First-principles data

Formula, Method, Remark, Calculated Tauc bandgap E_g [eV]
a-Te54Ge30Se16, r²SCAN with HSE06's shift, "a learned potential made the glass; this method failed a lab check: Tauc gap, between like materials", 0.640
a-Se49Ga26Ge25, r²SCAN with HSE06's shift, "a learned potential made the glass; this method failed a lab check: Tauc gap, between like materials", 1.053